At the ωB97X-D3(BJ) level, the gas-phase ligand-exchange reaction SnCl2 + In(CH3)3 → Sn(CH3)Cl + In(CH3)2Cl shows a length of the first reactant's tin–chlorine bond undergoing reaction of 2.35 Å, a first-reactant Mayer bond order for the Sn–Cl bond that undergoes reaction of 1.01, an atomic charge of Sn in the first reactant from Hirshfeld population analysis of 0.49 e, a length of the reacting In–C bond in the second reactant of 2.15 Å, an In-C Mayer BO (reacting bond, reactant 2) of 1.03 and a Hirshfeld partial charge on the In atom of the second reactant of 0.60 e.